First-principles data

PBEsol run on Mg1 Pb3 S6 Sn2 (space group C2/m) finished: volume = 23.7 Å³/atom
PBEsol run on Al1 Cu3 Mn4 (space group Immm), at p = 6 GPa finished: volume = 10.9 Å³/atom
HSE06 run on HfAgCuAl (space group F-43m) finished: volume = 16.3 Å³/atom
r2SCAN run on Ga2 Se1 Te3 Zn1 (space group C2) finished: volume = 29.1 Å³/atom
PBEsol run on Sb1 Sc2 Se1 (space group Pmmn) finished: volume = 22.5 Å³/atom
PBEsol run on Mo1 O4 P1 (space group Cmcm), at p = 15 GPa (remark: not the ground state) finished: volume = 10.2 Å³/atom
BEEF-vdW run on La6Co2Pd (space group P-31c) finished: volume = 32.3 Å³/atom
LDA run on VPdCoNi (space group Pmmm) finished: volume = 11.5 Å³/atom